Calculated properties

At the PBEsol level, In1 N6 Sc2 Y3 (Cm) (remark: doubtful: it includes the strain energy of another functional's geometry) shows a ΔH_mix relative to Sc5InN6 (C2/m) and Y5InN6 (C2/m) of 42.98 meV per atom.